Computed values

Task: estimate the HSE06 result for a substitutional Nb impurity in diamond (carbon) (charge 0, spin 1/2, about D2d symmetry, nucleus: C with 4 C at 1.49 to 1.56 Å, 2.6 Å from the atom with the most spin, mean of 8 alike).
Answer: principal ¹³C hyperfine value (smallest in size) 33.7 MHz, principal ¹³C hyperfine value (middle in size) 33.9 MHz, principal ¹³C hyperfine value (largest in size) 39.4 MHz and core-polarization part of the isotropic ¹³C hyperfine coupling -0.76 MHz

Task: estimate the HSE06 result for Be on C's site in 4H-SiC (space group P63mc) (4H polytype, charge -1, spin 1/2, on the quasi-cubic site of C, about Cs symmetry, nucleus: C with 4 Si at 1.88 to 1.92 Å, 3.08 Å from the atom with the most spin, mean of 2 alike).
Answer: principal ¹³C hyperfine value (smallest in size) 19.1 MHz, principal ¹³C hyperfine value (middle in size) 19.3 MHz, principal ¹³C hyperfine value (largest in size) 44.6 MHz and core-polarization part of the isotropic ¹³C hyperfine coupling -9.00 MHz